{"compound": "rhombohedral TiCo", "space_group": "R-3m, no. 166", "method": "DFT-r2SCAN", "calculated band-gap energy [eV]": 0.00, "experiment": "TiCo (Pm-3m): band gap 0 eV (a metal, no gap)"}
{"compound": "η2-AlCu", "space_group": "C2/m, no. 12", "system": "gallium-for-aluminum substitution (GaAl) (next to 3 Al and 8 Cu), 6.67% Ga doping", "method": "DFT (LDA)", "DOS near EF (about ±0.4 eV) [states/eV per atom]": 0.204}
{"compound": "B1 cadmium oxide", "method": "RPBE", "DOS near EF (about ±0.2 eV) [states/eV per atom]": 0.041}
{"compound": "trigonal cadmium metaarsenate", "space_group": "P-31m, no. 162", "method": "DFT-PBEsol", "a [Å]": 4.881, "lattice constant c [Å]": 4.874, "experiment": "a = 4.83, c = 4.87 Å (PbSb2O6 type)"}